crystal	case	method	remark	result
clean Ta(110) surface	surface Ta atom (bonded to 10 Ta, and to Cl of the adsorbate; level with the adsorbate-free surface's top heavy atom; one of 2 alike) beside reacted HCl (split into Cl (on Ta) and H (on Ta)), coverage 0.81 × 10¹⁴ cm⁻²	r2SCAN ΔSCF on r2SCAN+rVV10 geometries	other products may be lower	binding energy E$_{b}$ of the tantalum 4f7/2 level with respect to the Fermi energy after calibration to one experimental line 22.07 eV; ΔE$_{B}$(Ta 4f7/2) relative to the substrate line 0.51 eV; Ta 4f7/2 XPS shift due to initial-state effects, measured from the substrate's own peak 0.61 eV; Ta 4f7/2 final-state shift vs. the substrate line -0.10 eV
electron-induced dipolar dissociation of gaseous Zr(O)H$_{2}$ into H⁻ and Zr(O)H⁺	-	B2GP-PLYP-D3(BJ)//ωB97X-D3(BJ)	not checked against measurements	thermochemical threshold E$_{th}$(0 K) 9.34 eV
CH$_{3}$C(CH$_{2}$)(CH$_{3}$)NH$_{2}$* dissociation to CH$_{3}$C(CH)(CH$_{3}$)NH$_{2}$* + H* at the (111) surface of nickel	-	RPBE//rev-vdW-DF2	not checked against measurements	reaction energy with each species adsorbed separately -0.15 eV
clean Si(001)-2×1	band of the Si-P stretch of PH2 bonded to Si (mixed with the skeletal bend at Si bonded to C, P and two Si; skeletal bend at CH bonded to three Si; one mode per cell) at the reacting site after the step PH3(g) → PH2* + H* (at the two atoms of one dimer (bare Si and bare C)), 2.4 nm² cell	r2SCAN+rVV10	the product may have lower forms	d$_{avg}$ of the bonds involved in the stretching mode 2.266 angstrom; Cartesian interatomic force constant along the bond 9.6 eV/Å²